{"compound": "hexagonal Na3P", "space_group": "P63/mmc, No. 194", "system": "temperature: 600, bands: hse06, doping: 21", "method": "r2SCAN's bands fitted to HSE06's (with spin-orbit coupling)", "band gap Eg used in the calculation (HSE06 including spin–orbit interaction, overlap counted as negative) [eV]": 1.09}